Simulation summary

Within r²SCAN+rVV10, Mg$_{2}$K$_{4}$SiAs$_{4}$ (space group I-42m) is found to have a G of 15 GPa and a Young's modulus E of 38 GPa.
Within r²SCAN, Hg$_{2}$Pt$_{5}$Ti (space group I4/mmm) is found to have a bulk modulus of 167 GPa.
Pt$_{23}$IrCo$_{8}$ (space group P4/mmm) was studied in r²SCAN, where its theoretical density equals 18.70 g/cm^3, its energy relative to competing phases equals 38 meV/atom, its cohesive energy of the solid equals 5.58 eV per atom and its Fermi-level density of states equals 0.82 per eV per atom.
Within r²SCAN, a Pb$_{3}$AgBa$_{3}$(10-1) slab (space group C2/m) is found to have a surface energy per unit area of 0.48 J m-2.
Within r²SCAN, Cs2Sc3O2N2 (space group P21/m) is found to have a volume per atom of 31.2 Å³/atom.
Within r²SCAN, a tetragonal VPbO$_{3}$(110) slab (remark: perhaps lowered by a distortion) is found to have a surface energy per unit area of 0.95 J m-2.
a ZnP$_{2}$O$_{6}$N$_{2}$H$_{6}$(01-11) slab (space group P-3) was studied in r²SCAN+D4, where its VBM depth below vacuum equals 7.17 eV.
Within r²SCAN, Sn$_{2}$Ti$_{3}$C$_{2}$ (space group R-3m) is found to have a theoretical density of 6.48 g/cm^3, a cohesive energy of the solid of 5.78 eV per atom and a Fermi-level density of states of 0.327 per eV per atom.
Within r²SCAN+D4, a LiC$_{32}$O$_{4}$N$_{2}$H$_{33}$(01-1) slab (space group P1) is found to have a surface energy per unit area of 0.15 J m-2.
Within r²SCAN, a Ga$_{4}$Ag$_{3}$O$_{8}$(20-25) slab (space group R-3m) is found to have a surface energy per unit area of 0.97 J m-2.
Within r²SCAN, a USrBa$_{2}$O$_{6}$(210) slab (space group Fm-3m) is found to have a VBM depth below vacuum of 3.74 eV.
Within r²SCAN, Mo2OsB2 (space group P4/mbm) is found to have a net magnetization of 0.00 Bohr magnetons per atom.